Simulation summary

Ba5 Rh1 Sb2 (Pbam, No. 55) | r²SCAN+rVV10 | computed band gap with SOC 0.00 eV
Au1 La2 Pd4 Zn3 (P-4m2, No. 115) | r2SCAN | computed band gap with SOC 0.00 eV
As2 Ba1 Bi2 (R-3m, No. 166) | HSE06 | computed band gap with SOC 0.00 eV
Mn1 Ru1 Ta2 (P4/mmm, No. 123) | r2SCAN | computed band gap with SOC 0.00 eV
ordered AuIn1.5Ga0.5 (P-4m2, No. 115) | r2SCAN | computed band gap with SOC 0.00 eV
Hf4 Pt1 Rh5 (C2/m, No. 12) | r2SCAN | computed band gap with SOC 0.00 eV
Au3 Ba4 Br1 (Cmmm, No. 65) | HSE06 | computed band gap with SOC 0.00 eV
As3 Bi1 (Pmm2, No. 25) | HSE06 | computed band gap with SOC 0.00 eV
Cs1 In1 O1 (Cmce, No. 64) | HSE06 | computed band gap with SOC 0.00 eV
Co1 Hf1 V1 (Amm2, No. 38) | r2SCAN | computed band gap with SOC 0.00 eV
Co3 Ir1 (Pmmm, No. 47) | r2SCAN | computed band gap with SOC 0.00 eV
Al3 Au4 Mg1 Y2 (P-4m2, No. 115) | r2SCAN | computed band gap with SOC 0.00 eV
As1 P1 Sc4 Te2 (P2/m, No. 10) | r2SCAN | computed band gap with SOC 0.00 eV
As1 Ge1 Se2 Th4 (P2/m, No. 10) | r²SCAN+rVV10 | computed band gap with SOC 0.00 eV
RaMnN2 (Cmce) | r2SCAN | computed band gap with SOC 0.00 eV
Au5 Ca1 Pd6 (Immm, No. 71) | r2SCAN | computed band gap with SOC 0.00 eV
Au6 Ni1 Pd5 (Immm, No. 71) | r2SCAN | computed band gap with SOC 0.00 eV
K3 Pu3 S8 Sb1 (R-3m, No. 166) | r²SCAN+rVV10 | computed band gap with SOC 0.00 eV
TaZnAl4 (Pmmm) | r2SCAN | computed band gap with SOC 0.00 eV
Au5 Pd5 Sc2 (C2/m, No. 12) | r2SCAN | computed band gap with SOC 0.00 eV
Ba3PtAs4 (Immm) | r²SCAN+rVV10 | computed band gap with SOC 0.00 eV
Y12Co6Te (Im-3) | r2SCAN | computed band gap with SOC 0.00 eV
Hf3AlC (Cmcm) | r2SCAN | computed band gap with SOC 0.00 eV
Bi1 Pd4 Sn3 Sr2 (P-4m2, No. 115) | r2SCAN | computed band gap with SOC 0.00 eV